Formula & Symmetry & System & Functional & Remark & Result \\
\hline
cubic Y2O3 & Ia-3 & O_{i} center, net spin 1 μB at charge -1 and 0 μB at charge -2 & HSE & one charge is never the lowest (negative U); the host also self-traps holes; such barriers missed their lab check, and real ones can be far lower & nonradiative hole capture barrier in the Marcus approximation, charge state -2 before capture 0.01 eV \\
4H-SiC & P63mc & Mg_{Si}-B_{C} complex, on the quasi-cubic site of C and the quasi-cubic site of Si, net spin 1 μB at charge +2 and 2 μB at charge +1 & r²SCAN & it has rearranged away from the named sites; one charge is never the lowest (negative U); the same atoms are lower as another defect; such values missed their lab check & full width at half maximum of the emission band at 0 K for electron capture at charge +2 0.37 eV; emission bandwidth at 0 K for hole capture by a center of charge +1 0.33 eV \\
I-doped wurtzite CdS (P6₃mc) with I on 2.78% of the S sites (5.5×10²⁰ cm⁻³) & - & periodic array of neutral dopants, at the undoped r2SCAN+rVV10 lattice, no spin-orbit coupling & r²SCAN & not checked against measurements & Fermi level position above the CBM (pristine host, same electron density, compensating jellium) 0.950 eV \\
tetragonal W5Si3 & I4/mcm & W5Si3-type structure, in tension along [001], other stresses relaxed & GGA-PBEsol & past the first instability in r2SCAN & true axial stress σt under 7.5% tensile strain 18.2 GPa; true axial stress σt under 10% tensile strain 22.2 GPa; true axial stress σt under 12.5% tensile strain 24.8 GPa; true axial stress σt under 15% tensile strain 26.5 GPa; true axial stress σt under 17.5% tensile strain 28.1 GPa; true axial stress σt under 20% tensile strain 29.4 GPa \\
a single Sb adatom on bare MgO(100) & - & - & transition-state theory on PBEsol & the same calculation in r2SCAN+rVV10 missed its lab check on barriers; assumes that the spin changes freely along the path; the prefactor is assumed, and may be tenfold off & jump rate per path along the easiest diffusion direction at 25 °C 7100 s⁻¹; jump rate per path along the easiest diffusion direction at 100 °C 560000 s⁻¹; jump rate per path along the easiest diffusion direction at 250 °C 8.7e+07 s⁻¹; jump rate per path along the easiest diffusion direction at 400 °C 1.5e+09 s⁻¹ \\
GaAs & - & Ta_{i} center, charge +1, spin 1, about C3v symmetry, nucleus: Ta with 4 Ga at 2.52 to 2.70 Å and 6 As at 2.83 to 2.89 Å, part of the defect and with the most spin & PBEsol on HSE06 geometries & transition-metal guests' couplings missed their lab check; much of the isotropic part may be the PAW potential's error; the PAW potential made test molecules' isotropic parts too large; the orbital term is left out, and may be large; the isotropic part lacks core polarization & Fermi contact term of the ¹⁸¹Ta hyperfine coupling -90.5 MHz \\
amorphous oxide of Ga and Zn in the atomic ratio 1:5 & - & Ga atom (bonded to 4 O; 3.13 Å from the defect) at an O vacancy (charge +2; the missing O was bonded to 1 Ga and 2 Zn; nearest metals Zn at 2.2 Å, Zn at 2.3 Å, Ga at 2.7 Å, Ga at 3.1 Å and Zn at 3.3 Å) & r²SCAN & not checked against measurements; a learned potential made the glass; includes a lasting rearrangement of the glass; without the cell's charged background, about 0.2 eV higher per unit of positive charge; with the core hole its sign may differ & Ga 1s XPS binding energy shift (initial-state approximation) referenced to the mean of all Ga sites in the defect-free film 0.39 eV; defect-induced initial-state shift in the Ga 1s binding energy of the same atom 0.30 eV \\
ZnTe & - & Si_{Te} center & DD-RSH-CAM & spin-orbit coupling matters here, and is left out & (+/0) CTL above the VBM 0.22 eV; donor ionization energy (+/0) 2.58 eV \\